Calculated properties

Task: estimate the RPA+rSE@PBEsol//r²SCAN+rVV10 result for AlCl3 adsorbed on Si(100)-(2×1), with one Br on each dimer atom (coverage 0.85 per nm², intact) (remark: not checked against measurements; counts from the monomer, though the vapour can be largely dimers).
Answer: adsorption energy (negative if bound) -0.52 eV

Q: What does PBE0-D3(BJ) on r²SCAN+rVV10 geometries give for the reaction P-O + H2O → P-OH + H-O of one molecule with one P-O bond in phosphosilicate glass with one P to eight Si (modelled as Si32P4O74) (at one 1.57 Å bond picked as typical, with the attacked P bonded to 4 O, and the leaving O to 1 P and 1 Si at an angle of 132° to the bond) (remark: not checked against measurements; the glass is a bond-switching model)?
A: The energy of the molecule beside the bond before it reacts (relative to the free gas and the empty glass) is -0.58 eV.

Task: estimate the HSE06-D3(BJ)//r²SCAN+rVV10 result for the reaction Cl* + H* → HCl(g) (recombinative desorption) at neighbouring atoms of two dimers in one row (Ge-Cl and Ge-H) on otherwise adsorbate-free Ge(001)-(2×1) (cell cross-section 2.56 nm² parallel to the surface) (remark: not checked against measurements).
Answer: reaction energy (to the separated products) 1.71 eV, reaction energy (to the adsorbed products, before desorption) 1.32 eV and desorption energy of the gaseous product 0.39 eV

Task: estimate the HSE06-D3//r²SCAN+rVV10 result for NH3 adsorbed on hydroxylated monoclinic ZrO2(-111), with 4.5 bridging OH per nm² (coverage 0.75 per nm², intact) (remark: not checked against measurements; a bond of the surface opens).
Answer: adsorption energy (negative if bound) -1.32 eV

Q: What does DFT (r2SCAN) give for a Ga atom (bonded to 4 O; 2.77 Å from the defect) at an O vacancy holding two H (charge 0; as two H on metals; the missing O was bonded to 2 In and 1 Ga; nearest metals In at 1.8 Å, Ga at 2.1 Å, In at 2.4 Å, Ga at 3.1 Å and Zn at 3.4 Å) in amorphous phase of In-Ga-Zn-O with 3:1:2 cation stoichiometry (remark: such values missed their lab check; a learned potential made the glass; includes a lasting rearrangement of the glass)?
A: The quadrupole coupling C_Q of ⁷¹Ga is 18.9 MHz and the field-gradient asymmetry η is 0.80.

Task: estimate the harmonic transition-state theory on r²SCAN+rVV10//rev-vdW-DF2 result for SiN(C(CH3)(NCH3))(CH3)* + H* formation from SiHN(C(CH3)(NCH3))(CH3)* on a (10-15)-oriented Ru surface (remark: the same calculation in rev-vdW-DF2 missed its lab check on barriers).
Answer: log10 of the forward rate constant in s⁻¹ (200 °C) 12.9, log10 of the forward rate constant in s⁻¹ (300 °C) 13.0, log10 of the forward rate constant in s⁻¹ (400 °C) 13.0 and log10 of the backward rate constant in s⁻¹ (300 °C, per site at unit coverages) 6.3

Task: estimate the RPBE result for the bcc Mo(110) / about 7 Å of melt-quenched MoO3 / bcc Mo(110) junction (the lowest in energy of 3 small samples, listed from the bottom up, close-packed rows parallel) (remark: the same calculation in r2SCAN missed its lab check; a learned potential made the glass; the film has reacted with the leads).
Answer: rigid work of separation (at the weakest rigid cut) 1.87 J/m², relaxed work of separation (at the weakest rigid cut) 0.24 J/m², rigid work of separation (between the lower Mo and the MoO3) 6.27 J/m² and rigid work of separation (between the MoO3 and the upper Mo) 7.85 J/m²

Q: What does DD-PBE0 + transition-state theory with r²SCAN prefactors give for oxygen vacancy in amorphous In–Ga–Zn–O (In:Ga:Zn = 5:1:6) (averaged over samples) (remark: a learned potential made the glass; not checked against measurements)?
A: The activation energy of the defect's diffusivity (charge +2, 100 to 400 °C) is 1.24 eV.

Task: estimate the PBEsol ΔSCF on r²SCAN+rVV10 geometries result for a surface Ti atom (bonded to 8 Si, and to Cl of the adsorbate; 0.1 Å above the adsorbate-free surface's top heavy atom) beside reacted MoO2Cl2 (split into ClMoO2 (on Si and Ti) and Cl (on Ti)) on bare C54-phase TiSi2(001) (adsorbed at a surface density of 0.64 × 10¹⁴ per cm²) (remark: its lab check passed, but had no case like this; the thin slab distorts; the surface is metastable, as it has a lower form; other products may be lower).
Answer: core-level Ti 2p3/2 binding-energy shift (relative to the substrate's own line) 0.87 eV

Q: What does DFT-PBEsol give for Sn2NaAs2 in R-3m, #166 (structure optimized with r2SCAN) (remark: without dispersion, so weakly bound layers or chains may lie too far apart)?
A: The ballistic conductance per area (across the (0001) plane) is 0.180 ×10¹⁵ S/m², the ballistic conductance per area (across the (10-10) plane) is 0.254 ×10¹⁵ S/m², the ballistic conductance per area (across the (11-20) plane) is 0.258 ×10¹⁵ S/m² and the ballistic conductance per area (across the (10-11) plane) is 0.252 ×10¹⁵ S/m².

Q: What does DFT (r2SCAN) give for a Zn atom (neighbours O at 1.89, 1.92 and 2.11 Å; nearest metal Ga at 3.00 Å; 2.21 Å from the defect) at an O vacancy holding one H (charge 0; as H on metal; the missing O was bonded to 2 Ga and 1 Zn; nearest metals Ga at 1.7 Å, Ga at 2.0 Å, Zn at 2.2 Å, Ga at 3.3 Å and Ga at 3.3 Å) in amorphous phase of In-Ga-Zn-O with 1:4:1 cation stoichiometry (remark: not checked against measurements; a learned potential made the glass; it may ionize in a larger cell; the isotropic part lacks core polarization; this form is never the stable one in HSE06)?
A: The isotropic ⁶⁷Zn hyperfine coupling is 77.2 MHz, the principal ⁶⁷Zn hyperfine value (smallest in size) is 71.6 MHz, the principal ⁶⁷Zn hyperfine value (middle in size) is 76.3 MHz and the principal ⁶⁷Zn hyperfine value (largest in size) is 83.8 MHz.

Task: estimate the rev-vdW-DF2 result for the BH2Cl adsorbate on Mo(321) (remark: this method missed its lab check on binding energies; some starts fell apart, so it may be short-lived).
Answer: harmonic free energy of adsorption at 10 Pa (200 °C) -1.40 eV, harmonic free energy of adsorption at 10 Pa (300 °C) -1.13 eV and harmonic free energy of adsorption at 10 Pa (400 °C) -0.88 eV

Q: What does optB88-vdW//rev-vdW-DF2 give for the reaction RuH2* + H* → RuH* + H2* on Ru/Si-terminated CsCl-type RuSi(110) (remark: this method puts whole depositions too far uphill)?
A: The reaction energy (each species adsorbed separately) is 0.51 eV.

Task: estimate the DFT (r2SCAN) result for the (C_O + N_O) complex in monoclinic HfO2 in P21/c, #14 (most favourable atomic arrangement for each defect charge) (remark: not checked against measurements).
Answer: transition level above valence band (+3/+2) 2.08 eV, pressure coefficient of the transition level's height above the valence band (+3/+2) -11 meV/GPa and pressure coefficient of the transition level's depth below the conduction band (+3/+2) 17 meV/GPa

Q: What does r²SCAN molecular dynamics give for the O primary knock-on atom (PKA) in Si2N2O (sinoite-type, a > b > c, coordinated by 2 Si, 200-atom cell, T = 0 K, initial velocity ~3° off [0-10], 100° from a bond vector toward a neighbor, one run at a recoil energy of 13.1 eV)?
A: The distance of the struck atom from its site (at 28.56 fs) is 2.34 Å, the distance of the struck atom from its site (at 41.89 fs) is 2.72 Å, the distance of the struck atom from its site (at 61.75 fs) is 3.33 Å, the distance of the struck atom from its site (at 93.11 fs) is 3.64 Å, the distance of the struck atom from its site (at 141.5 fs) is 3.23 Å and the distance of the struck atom from its site (at 208.17 fs) is 2.93 Å.

Task: estimate the PBEsol on rescaled r²SCAN geometries result for an unsupported Ø 0.77 nm nanowire with [100] axial orientation, made of NiSi in Pnma, #62 (wire stoichiometry Ni10Si10, 20 atoms in the 1D unit cell) (remark: partly reconstructed from the ideal cut).
Answer: density of states at the Fermi level 0.542 states/(eV atom)

Task: estimate the DFT (r2SCAN) result for As interstitial migration in 3C-SiC in F-43m, #216 (path: the lowest for long-range travel, charge +1) (remark: a change of spin could lower the barrier; a rival form or path lies close; not checked against measurements).
Answer: lowest principal value of the saddle's elastic dipole less the ground state's orientation average (positive if it expands the crystal) -21.2 eV, middle principal value of the saddle's elastic dipole less the ground state's orientation average (positive if it expands the crystal) -16.6 eV and highest principal value of the saddle's elastic dipole less the ground state's orientation average (positive if it expands the crystal) 11.3 eV

Q: What does HSE06+rVV10 on r²SCAN+rVV10 geometries give for single Ti atom on free-standing ML 1H-MoS2 with a pair of nearest-neighbour vacant S columns (remark: the same calculation in r2SCAN+rVV10 missed its lab check)?
A: The binding energy (at its deepest site, against the free atom, positive if bound) is 5.45 eV, the energy relative to the free atom (at the transition state for passing through) is -3.55 eV, the energy relative to an adatom on the pristine sheet (at its deepest site) is -3.23 eV and the energy relative to an adatom on the pristine sheet (at the transition state for passing through) is -1.32 eV.

Task: estimate the optB88-vdW//r²SCAN+rVV10 result for the reaction [C5H7O2]* + Mo(MeCp)(CO)2(NO) → [C5H7O2]Mo(MeCp)(CO)(NO)* + CO (Mo(MeCp)(CO)2(NO) = dicarbonyl(methylcyclopentadienyl)(nitrosyl)molybdenum) at a full inhibitor layer of acetylacetone (enol) (bound by Hacac + OH* → C5H7O2* + H2O; 3.6 per nm²) on OH-terminated amorphous Al2O3 (7.2 OH nm⁻²) (cell footprint 1.11 nm²) (remark: not checked against measurements; one patch of a glass that a learned potential made; the slab has a lower form).
Answer: reaction energy (from the separated reactants to the adsorbed products) 0.54 eV and reaction energy (from the separated reactants to the separated products) 0.70 eV

Task: estimate the rev-vdW-DF2 result for Co(CH2CHCH2)(CO) adsorbed on the Si-terminated CoSi2(111) surface.
Answer: C-O bond length within the adsorbate 1.19 Å

Task: estimate the rev-vdW-DF2 with HSE06 band edges result for Cr_Y in Al3YN4 in Cm, #8 (ordered alloy, chemical potentials referenced to the elemental phases) (remark: not checked against measurements).
Answer: formation energy with Fermi level in mid gap 0.90 eV and most stable charge with Fermi level in mid gap 1 e

Task: estimate the r²SCAN+rVV10//rev-vdW-DF2 result for the conversion of Ta(NH)I4* to Ta(HI)NI3* on N-terminated ε-TaN(10-11) (remark: this method puts whole depositions too far uphill).
Answer: reaction energy (each species adsorbed separately) 2.33 eV

Task: estimate the rev-vdW-DF2 on r²SCAN+rVV10 geometries result for one triplet O2 molecule in hydrogen-free silicon oxycarbide glass with 9 atomic percent carbon (simulated as Si42C10O64) (passing through a ring of 10 Si, 1 C and 9 O at one cell's bottleneck, centered 2.35 Å from the nearest atom of the glass before gas insertion, closest approach O to O 2.49 Å) (remark: not checked against measurements; the glass is a bond-switching model; the search can miss sites where the gas takes an electron or reacts).
Answer: barrier to permeation (highest point of the easiest path through the glass, relative to the free gas) 0.49 eV and barrier to diffusion (highest point of the easiest path through the glass, relative to the lowest site) 0.78 eV

Task: estimate the r²SCAN+rVV10//rev-vdW-DF2 result for the reaction SiH3F* → SiH2F* + H* on Si/Ti-terminated Ti5Si3(0001) (remark: the same calculation in rev-vdW-DF2 missed its lab check; run without spin, with rev-vdW-DF2's change with spin added; the program warned about an electronic state; the saddle has no imaginary mode on a rigid slab; the barrier may be too low, as DFT didn't follow the whole path; it probably has a faster way to split; the saddle is mainly another motion than the bond's breaking).
Answer: activation barrier from the adsorbed reactant 0.56 eV